Calculated properties

MgYPt4Al2 in R-3m, no. 166, (11-20)-oriented surface, 4.3 Å thick by DFT-HSE06 (remark: doubtful: it includes the strain energy of another functional's geometry) → surface energy γ 1.42 J/m2
ZnIn2S2Se2 in P1, no. 1, As atom occupying a Se lattice site (site 2 of 2), sublattice concentration 1/10 by DFT (LDA) → net spin magnetisation per cell 1 μB, largest local spin magnetic moment μ_spin 0.691 μB
ordered WSe0.5Te1.5 in P2/m, no. 10, sheet, 2-layer slab by DFT-HSE06 → computed minimum direct band gap 1.514 eV, hole effective mass mh* harmonically averaged over directions 1.827 m₀
SrMg2AuGa in I4mm, Ca substituting for Mg, 1 in 10 by DFT-PBEsol → electronic DOS in a window of about ±0.4 eV centered on the Fermi energy 0.587 states/eV per atom
Fe3Si4 in C2/m, (010) surface, 9.0 Å film by MS1 → computed band gap Eg 0.00 eV
Sc3Zn2Ga in P-3m1, no. 164, neutral N at an interstitial site, 36-atom simulation cell by DFT-r2SCAN → maximum atomic displacement in the host lattice 0.353 Å
Pb4SnS5 in C2/m, (100) surface, 12.0 Å film by r2SCAN+rVV10+SOC → E_vac − E_VBM 4.88 eV
Ti2ZrMoSe8 in C2/m, no. 12, sheet, 1-layer by HSEsol → computed band gap Eg 0.00 eV
Sc6IrCo5 in Cmmm, no. 65, (0 1 0)-oriented surface, 6.6 Å thick by r2SCAN+rVV10 → E_vac − EF 4.15 eV
Ru3Ga in P63/mmc, no. 194 by DFT (LDA) → E_f 0.07 eV atom⁻¹
NiIn6Bi2 in P-62m, no. 189 by DFT-PBEsol → lowest zone-center optical phonon frequency (negative if imaginary) 34.61 cm-1
CaNb2Ir2 in I4/mmm, no. 139 by DFT-r2SCAN → electronic DOS in a window of about ±0.4 eV centered on the Fermi energy 0.490 states/eV per atom
MgCdZnS3 in Imm2, no. 44, (0 1 0)-oriented surface, 7.9 Å thick by TASK → CBM depth below vacuum 2.61 eV
Rb2Zn2OS2 in C2/m, no. 12, neutral S-site vacancy, 28-atom simulation cell by DFT-PBEsol → computed largest energy gap near the Fermi level 1.292 eV, computed HOMO-LUMO gap 1.292 eV
Cd3Zn2Se4Te in Cm by DFT-HSE06 → computed largest energy gap near the Fermi level 0.727 eV, computed HOMO-LUMO gap 0.727 eV
Sr5Ge3 in I4/mcm, In substituting for Ge (8-fold site), 1 in 12 by rev-vdW-DF2 (remark: doubtful: it includes the strain energy of another functional's geometry) → substitution energy E_sub 0.55 eV